Calculated properties

Cl-decorated N vacancy near the SiO₂/Si₃N₄ interface, 1.1 Å into the a-SiO₂ from interface 1 by HSE06 (remark: one site in one model; this method missed its lab check) → thermodynamic transition level ε(+2/0) relative to the valence band maximum of amorphous Si₃N₄ 2.05 eV
the reaction CH3CH(CH3)OH* → CH3CH(CH3)O* + H* on Mo(110) precovered with 8.0 Cl per nm², 1.12 nm² cell by optB88-vdW//rev-vdW-DF2 (remark: the same calculation in rev-vdW-DF2 missed its lab check on clean surfaces' barriers; any barrier to entering the layer is left out) → ETS − E(gas-phase reactant) 0.18 eV
Al(iPr-amd)(C₂H₅)₂* → Al(C₂H₅)₂* + iPr-amd* on Al-terminated NiAl(100), iPr-amd: N,N'-diisopropylacetamidinate by harmonic transition-state theory on rev-vdW-DF2 (remark: this method missed its lab check on barriers) → log10 of the site-normalized backward rate constant in s⁻¹ at unit coverages, 300 °C 1.1, log10 of the reactive sticking coefficient at 300 °C 0.0
amorphous In-Zn oxide (In:Zn = 1:5), Zn atom (with a share of the trapped electrons; neighbours O at 1.85 and 2.10 Å; nearest metal Zn at 2.42 Å; 3.02 Å from the defect) at interstitial H (charge -1; as a hydroxyl; nearest metals Zn at 2.4 Å, Zn at 2.4 Å, In at 2.6 Å, Zn at 2.7 Å and In at 2.9 Å) by HSE06 ΔSCF on r2SCAN geometries (remark: not checked against measurements; a learned potential made the glass; it may ionize in a larger cell; metals trap two of the electrons, and in HSE06 such forms are almost never as stable as charge +1; without the cell's charged background, about 0.2 eV higher per unit of positive charge) → Zn 2p core-level binding energy shift relative to the Zn average in the defect-free film 0.07 eV
WOCl₄ + GeH₄ → WH(O)Cl₃ + GeH₃Cl (gas-phase ligand exchange) by transition-state theory with Eckart tunneling on PBE0-D3(BJ)//ωB97X-D3(BJ) (remark: not checked against measurements; part of the path wasn't followed, so the barrier may be higher) → common logarithm of the high-pressure limiting rate coefficient in cm³ molecule⁻¹ s⁻¹ at 100 °C -26.1, common logarithm of the high-pressure limiting rate coefficient in cm³ molecule⁻¹ s⁻¹ at 200 °C -23.4, common logarithm of the high-pressure limiting rate coefficient in cm³ molecule⁻¹ s⁻¹ at 300 °C -21.6, common logarithm of the high-pressure limiting rate coefficient in cm³ molecule⁻¹ s⁻¹ at 400 °C -20.3
wurtzite GaN (#186), Pt at the Ga position, charge +1, spin 1, about Cs symmetry, nucleus: N with 3 Ga at 1.94 to 1.99 Å and 1 Pt at 2.03 Å, 2.03 Å from the atom with the most spin, mean of 2 alike by DD-PBE0 on HSE06 geometries (remark: the ground state is unsure) → isotropic part of the nitrogen-14 hyperfine tensor 9.81 MHz, ¹⁴N dipolar HFCC A_dip (A∥ = A_iso + 2A_dip) 4.48 MHz, quadrupolar coupling constant CQ for nitrogen-14 2.06 MHz, net spin within the atom's Voronoi cell 0.244 electrons
zinc-blende AlAs (#216), Be–vacancy defect pair (Be_{Al}–V_{As}), charge state 0, C_3v symmetry by RPBE at r2SCAN's lattice → mean bond length d_Be–As from the defect Be to its 3 nearest As atoms (64-atom host supercell, 1×1×1 k-mesh) 2.207 Å
θ-Al₂O₃ (#12), F–F defect pair (F_{O}–F_{O}), most stable geometry for each charge state by HSE06 (remark: the pair may not be bound; not checked against measurements) → relaxation volume in charge state +2 with the Fermi level at the valence band maximum 3.7 Å³, trace of the relaxation volume tensor for q = +2, EF at the CBM 18.3 Å³, dE_f/dε_∥ ((001) biaxial strain, tension positive, charge state +2, EF = E_VBM) -70 meV/%, strain coefficient of the formation energy for uniaxial stress along [100], tension positive, charge state q = +2, EF = VBM 16 meV/%
HF-mediated cleavage of the Si(CH₃)₂-O Si-O bond in ring Si(CH₃)₂O(SiH₂O) (low-k organosilicate cluster model), in water, with 3 extra explicit water molecules and 1 M etchant, via an associative route by ωB97M-V/SMD//B3LYP-D4 (remark: this method missed its lab check; a structure keeps a stray imaginary mode) → ΔG at 25 °C from the separated reactants to the first transition state (Si–F bond formation with hydrogen transfer) 36.2 kJ/mol, ΔG of the adduct intermediate with respect to the separate reactants at 25 °C 26.1 kJ/mol, Gibbs energy at 25 °C of the second transition state, where the silicon–oxygen bond breaks, referenced to infinitely separated reactants 32.9 kJ/mol
SiHI₂ adsorbed on Ni/Si-terminated NiSi(111) precovered with 1.3 iPr-amd per nm², 1.54 nm² cell, iPr-amd: N,N'-diisopropylacetamidinate by rev-vdW-DF2 → q_ads (Bader) -0.23 e, adsorption-induced work function change 0.50 eV, largest harmonic frequency of the adsorbed species 2073 cm-1
tetragonal (P42/nmc) HfO2 with Y on 12.5% of the cation sites and Mo on 6.25% of the cation sites, stress-free, one quasi-random Hf26Y4Mo2O64 cell by r2SCAN+rVV10 (remark: the tetragonal cell is distorted, and is tetragonal only on average) → ECN(Y) 7.6, average bond length of Y 2.305 Å, ECN(Hf) 6.7, average bond length of Hf 2.141 Å, ECN(Mo) 4.5, average bond length of Mo 1.833 Å
Mg-doped tetragonal (P42/nmc) Hf₀.₇₅Zr₀.₂₅O₂ with Mg on 6.25% of cation sites and compensating vacancies on 3.12% of O sites, stress-free, Hf₂₃Zr₇Mg₂O₆₂ SQS supercell, one configuration by LDA (remark: not checked against measurements; the tetragonal cell is distorted, and is tetragonal only on average) → theoretical band gap (counting any defect levels) 4.17 eV
monoclinic ZrO₂, S at the O position, defect charge 0, O site with CN = 3, C1 point symmetry by RPBE at r2SCAN's lattice → average distance between the defect S atom and 2 neighboring Zr atoms 2.406 Å
bare Al(111) surface, surface Al atom (bonded to 6 Al, and to Cl and Ti of the adsorbate; 0.3 Å above the adsorbate-free surface's top heavy atom) beside the adsorbed product of the step TiCl4 → TiCl3* + Cl*, areal coverage of 0.91 per square nanometer by r2SCAN ΔSCF on r2SCAN+rVV10 geometries (remark: its lab check passed, but had no case like this; the product may have lower forms) → Al 2p3/2 BE (vs. EF, one-point calibration to experiment) 73.12 eV, ΔBE(Al 2p3/2) vs. the substrate peak 0.47 eV, initial-state part of BE(Al 2p3/2) − BE(substrate Al 2p3/2) 0.51 eV, Al 2p3/2 final-state shift vs. the substrate line -0.04 eV
(101)-oriented alpha-cristobalite SiO₂ with 4.9 Q3 Si-OH surface sites per nm², band of the Si-O stretch of O bonded to Hf and Si (mixed with the Hf-O stretch of O bonded to Hf and Si; one mode per cell) at the reacting site before the step O-HfCl3* + tBuOH → O-HfCl2(OtBu)* + HCl (earlier: HfCl4 binds at O-H and loses Cl as HCl), cell area 1.6 nm² by PBEsol → average length of the stretching bonds 1.629 Å
elementary step CH₃OH* → CH₃O* + H* on Rh(211) precovered with 1.7 cyclopentadienyl groups per nm², surface cell area 1.78 nm² by rev-vdW-DF2 (remark: this method missed its lab check on clean surfaces' barriers; the search may have missed a lower arrangement of the layer; any barrier to entering the layer is left out) → ETS − E(gas-phase reactant) -0.14 eV